Simulation summary

| crystal | symmetry | case | functional | remark | result |
|---|---|---|---|---|---|
| Sc₄Y₅Mg | P4/mmm | - | PBEsol | without LO-TO splitting | ω_max(Γ) 214 1/cm |
| ScPtGe | Pnma | (001) surface, 7.4 Å film | r2SCAN | - | mean NN distance 2.556 Å; film thickness (nucleus to nucleus) 6.021 Å; minimum nearest-neighbour distance 2.444 Å |
| Pb3SnS4 | R-3m | neutral Sn vacancy, 32-atom cell | mBEEF | - | calculated max. energy gap near EF 0.379 eV; calculated highest occupied to lowest unoccupied eigenvalue gap 0.000 eV |
| AgAuIn4 | I422 | - | PET-OMat-S (machine-learned potential) | - | volume 23.4 Å³/atom |
| Bi₃Sn₆In₆Cu₈Sb | Pm | - | MACE-MPA-0 (machine-learned potential) | - | heat of formation 0.03 eV atom⁻¹ |
| Be₂SSe | P4̄m2 | - | PBEsol0 | - | calculated max. energy gap near EF 3.929 eV; calculated highest occupied to lowest unoccupied eigenvalue gap 3.929 eV |
| Hf3Ge2 | P4/mbm | Ir substituting for Ge, 1 in 12 | HSE06 | - | average DOS within approximately ±0.4 eV of the Fermi level 0.507 states/eV per atom |
| Mo₆NbTa₅ | Immm | (0 0 1) surface plane, 13.5 Å thin film | LDA | - | electron work function 4.48 eV |
| Ga₅NiSc₆ | Cmmm | (0 1 0) surface plane, 13.9 Å thin film | r²SCAN+rVV10 | doubtful: the result may have an error that comes from the set-up or the analysis | electron work function 3.91 eV |
| Mg5Sc4 | I4/mmm | neutral Sc-on-Mg antisite (next to 8 Mg and 4 Sc), 27-atom cell | PBEsol | doubtful: the average over energy may be far from the value at the Fermi level itself, and can even change the other way | average DOS within approximately ±0.4 eV of the Fermi level 1.119 states/eV per atom |
| MgRuNiAl | F-43m | (110) surface, 8.4 Å film | r²SCAN+rVV10 | - | surface energy 2.23 J m-2 |
| Sn₂Nb | I4/mcm | - | LDA | doubtful: it includes the strain energy of another functional's geometry | heat of formation -0.15 eV atom⁻¹ |
| Ga₂I₃ | P2₁/c | - | r2SCAN | - | calculated bandgap energy 2.28 eV |
| AgMo₅ | C2/m | - | r2SCAN | - | average DOS within approximately ±0.2 eV of the Fermi level 0.579 states/eV per atom |
| Ga₃P₂As | C2/m | (1 0 0) surface plane, 11.8 Å thin film | OFR2 | - | calculated bandgap energy 0.77 eV |
| InNi₅Te | P4/mmm | neutral interstitial hydrogen atom, 28 atoms per supercell | MGGAC | - | average DOS within approximately ±0.4 eV of the Fermi level 0.581 states/eV per atom |
| Ba2Pt5Si | I4mm | Pb substituting for Si, 1 in 4 | HSE06 | doubtful: it includes the strain energy of another functional's geometry | substitution energy 2.02 eV |
| Sc3Ru2PdIn3 | P-62m | (10-10) surface, 19.8 Å film | r2SCAN | - | average DOS within approximately ±0.2 eV of the Fermi level 0.683 states/eV per atom |
| Ga₂Cu₃Pd₄ | P3̄m1 | (101̄0) surface plane, 14.5 Å thin film | LDA | - | electron work function 4.77 eV |
| Ga₂Sr₂BaSi₂ | Immm | (1 0 0) surface plane, 10.4 Å thin film | PBEsol | - | electron work function 3.13 eV |
| La3CuAl3Si2 | P31m | neutral Cu interstitial, 27-atom cell, from the pure elements | r2SCAN | - | E_form 1.48 eV |
| TiCdInCl₆ | P312 | - | r²SCAN+rVV10 | doubtful: it includes the strain energy of another functional's geometry | heat of formation -1.55 eV atom⁻¹ |
| Al₇Cu₂Co₅ | P4/mmm | zinc substitutional on aluminum (site 1 of 4), with 7.14% zinc | r2SCAN | - | a-axis lattice constant 2.818 Å; length of lattice vector c 20.63 Å; doped-site bond distance d_avg, averaged over the 13 nearest neighbours 2.633 Å; volume change per atom -0.050 % |
| ZnCd₆S₂Se₅ | R3m | indium substitutional on cadmium (site 1 of 6), 1-in-24 replacement | BEEF-vdW | - | calculated max. energy gap near EF 0.512 eV; calculated highest occupied to lowest unoccupied eigenvalue gap 0.000 eV |
| Cd3ZnS3Te | P3m1 | (11-20) surface, 8.3 Å film | HISS | - | E_vac − E_VBM 6.33 eV |
| CdZn7O8 | P3m1 | Ga substituting for Cd, 1 in 4 | r2SCAN | - | a-axis lattice constant 3.266 Å; length of lattice vector c 21.12 Å; doped-site bond distance d_avg, averaged over the 4 nearest neighbours 1.867 Å; volume change per atom -0.806 % |
| Bi₂IrLiO₆ | R3 | antimony substitutional on bismuth (site 2 of 2), 1-in-6 replacement | HSE06 | - | average DOS within approximately ±0.4 eV of the Fermi level 0.208 states/eV per atom |
| CdSnO3 | P21/m | (010) surface, 9.8 Å film | PBEsol | - | E_vac − E_VBM 6.18 eV |
| CuPtZr₄ | P4/mmm | (1 1 0) surface plane, 9.3 Å thin film | MS-B86bl | - | electron work function 3.58 eV |
| scandium monogermanide (ScGe) | Cmcm | arsenic substitutional on germanium, with 7.14% arsenic | LDA | - | average DOS within approximately ±0.4 eV of the Fermi level 0.512 states/eV per atom |
| AlGa₂In₃As₆ | P1 | - | HSE06 | - | calculated max. energy gap near EF 0.902 eV; calculated highest occupied to lowest unoccupied eigenvalue gap 0.902 eV |
| Ga₂Ti₂Mg | P4/mbm | - | PBEsol | - | C33 145.6 GPa; C44 109.3 GPa; Poisson's ratio (Voigt–Reuss–Hill average) 0.215; speed of sound (longitudinal, polycrystalline) 6.263 km/s; transverse acoustic velocity vT in polycrystalline form 3.775 km/s; θD^el 487.8 K |